{"compound": "silicon (100)-(2×1) with a single fluorine on each dimer atom", "system": "etch step (*Ge)SiF3 + F(g) → *Ge• + SiF4(g) (F• breaking the last Si-Ge back bond, from the Si side; once the site has reacted with 2 F2; Ge in place of three of the site's Si neighbours), 1.18 nm² cell", "method": "r2SCAN+rVV10", "ZPE correction to the reaction energy (separated reactants → separated products) [eV]": 0.05}